{"compound": "Au3Zn", "space_group": "I4/mcm", "method": "r²SCAN", "shear modulus [GPa]": 13, "elastic modulus (E) [GPa]": 39}
{"compound": "Ni2InGa2 intermetallic", "space_group": "P-3m1", "method": "r²SCAN", "shear modulus [GPa]": 54.9, "elastic modulus (E) [GPa]": 144}
{"compound": "CaNiAl4 intermetallic", "space_group": "Cmcm", "method": "r²SCAN", "shear modulus [GPa]": 59, "elastic modulus (E) [GPa]": 143}
{"compound": "Hf6NiGa2 intermetallic", "space_group": "P-62m", "method": "r²SCAN", "shear modulus [GPa]": 73, "elastic modulus (E) [GPa]": 183}
{"compound": "magnesium gallium telluride MgGa2Te4", "space_group": "I-4", "method": "r²SCAN", "shear modulus [GPa]": 17, "elastic modulus (E) [GPa]": 42}
{"compound": "ThCr2Si2-type Pd2LaAs2", "method": "r²SCAN", "shear modulus [GPa]": 41, "elastic modulus (E) [GPa]": 109}
{"compound": "HfTa2V6 intermetallic", "space_group": "I41/amd", "method": "GGA-PBE", "shear modulus [GPa]": 20, "elastic modulus (E) [GPa]": 57}
{"compound": "SiN", "space_group": "Cmc21", "method": "GGA-PBE", "shear modulus [GPa]": 90, "elastic modulus (E) [GPa]": 228}
{"compound": "Li2AgSn", "space_group": "Fm-3m", "method": "r²SCAN", "shear modulus [GPa]": 18, "elastic modulus (E) [GPa]": 49}
{"compound": "Heusler Ni2TiGa", "space_group": "Fm-3m", "method": "GGA-PBE", "shear modulus [GPa]": 49, "elastic modulus (E) [GPa]": 133}
{"compound": "lanthanum boride LaB6", "space_group": "Pm-3m", "method": "GGA-PBE", "shear modulus [GPa]": 130, "elastic modulus (E) [GPa]": 312, "experimental value": "Young's modulus 393 GPa"}
{"compound": "LiCuBe4 intermetallic", "space_group": "F-43m", "method": "r²SCAN", "shear modulus [GPa]": 121.3, "elastic modulus (E) [GPa]": 262}
{"compound": "RbGdS2", "space_group": "R-3m", "method": "r²SCAN", "shear modulus [GPa]": 28, "elastic modulus (E) [GPa]": 69}
{"compound": "cesium lutetium sulfide CsLuS2", "space_group": "R-3m", "method": "r2SCAN+rVV10", "shear modulus [GPa]": 31, "elastic modulus (E) [GPa]": 78}
{"compound": "SrWO4", "space_group": "I41/amd", "method": "r²SCAN", "shear modulus [GPa]": 23.2, "elastic modulus (E) [GPa]": 62}
{"compound": "SrCoZnIn4", "space_group": "P4/mmm", "method": "r²SCAN", "shear modulus [GPa]": 32.2, "elastic modulus (E) [GPa]": 79}
{"compound": "Cr2BaO3I", "space_group": "P21/m", "method": "r2SCAN+rVV10", "shear modulus [GPa]": 31, "elastic modulus (E) [GPa]": 75}
{"compound": "AlCr(BO3)2", "space_group": "R-3", "method": "GGA-PBE", "shear modulus [GPa]": 123.7, "elastic modulus (E) [GPa]": 307}
{"compound": "titanium vanadium oxide Ti4VO5", "space_group": "C2/m", "system": "spin polarization neglected", "method": "r²SCAN", "shear modulus [GPa]": 116, "elastic modulus (E) [GPa]": 294}
{"compound": "scandium uranium oxide ScUO4", "space_group": "C2/c", "method": "r²SCAN", "shear modulus [GPa]": 66, "elastic modulus (E) [GPa]": 174}
{"compound": "zirconium niobium boride ZrNb2B6", "space_group": "P6/mmm", "method": "GGA-PBE", "shear modulus [GPa]": 222, "elastic modulus (E) [GPa]": 522}
{"compound": "cesium rubidium selenide CsRbSe", "space_group": "R-3m", "method": "r2SCAN+rVV10", "shear modulus [GPa]": 6, "elastic modulus (E) [GPa]": 15}
{"compound": "lithium magnesium aluminum fluoride LiMgAlF6", "space_group": "P312", "method": "r²SCAN", "shear modulus [GPa]": 68.4, "elastic modulus (E) [GPa]": 168}
{"compound": "lithium calcium beryllium silicide LiCaBe2Si2", "space_group": "P-3m1", "method": "r²SCAN", "shear modulus [GPa]": 51, "elastic modulus (E) [GPa]": 122}
{"compound": "titanium vanadium nitride TiVN2", "space_group": "R-3m", "system": "spin polarization neglected", "method": "r²SCAN", "shear modulus [GPa]": 198, "elastic modulus (E) [GPa]": 490}
{"compound": "thorium osmium germanide ThOsGe3", "space_group": "I4mm", "method": "r²SCAN", "shear modulus [GPa]": 53, "elastic modulus (E) [GPa]": 139}
{"compound": "InIrS3", "space_group": "Pna21", "method": "r²SCAN", "shear modulus [GPa]": 63, "elastic modulus (E) [GPa]": 162}
{"compound": "ZnCN2", "space_group": "R-3m", "method": "r2SCAN+rVV10", "shear modulus [GPa]": 31, "elastic modulus (E) [GPa]": 86}
{"compound": "alpha-PbCsBr3", "method": "r2SCAN+rVV10", "shear modulus [GPa]": 10, "elastic modulus (E) [GPa]": 26, "experimental value": "PbCsBr3 (Pnma): Young's modulus 15.8 GPa"}
{"compound": "Ni4GeSi", "space_group": "P21/m", "system": "no spin", "method": "r²SCAN", "shear modulus [GPa]": 60, "elastic modulus (E) [GPa]": 163}
{"compound": "ZrHg3GeTe", "space_group": "P4/nmm", "method": "r²SCAN", "shear modulus [GPa]": 19, "elastic modulus (E) [GPa]": 48}
{"compound": "La3Pd2Au2Zn4 intermetallic", "space_group": "Immm", "method": "r²SCAN", "shear modulus [GPa]": 18, "elastic modulus (E) [GPa]": 50}